First-principles data

formula	system	method	remark	isotropic HFCC of ²⁹Si [MHz]	²⁹Si dipolar hyperfine coupling T (A∥ = a_iso + 2T) [MHz]
Si	substitutional Pt atom complexed with a substitutional B atom (PtSi–BSi), charge 0, spin 1/2, about C3v symmetry, nucleus: Si with 4 Si at 2.36 to 2.37 Å, 5.77 Å from the atom with the most spin, mean of 3 alike	DD-PBE0 on HSE06 geometries	the isotropic part lacks core polarization	-5.31	-1.40